First-principles data

Formula; Symmetry; System; Theory; Percentage of n-type resistivity due to acoustic-phonon scattering, rounded to the nearest 5% [%]; Electron density-of-states effective mass (HSE06) [mₑ]
LiAsO3; R3c; carriers: electrons; PBEsol, with HSE06's band energies; 10; 0.62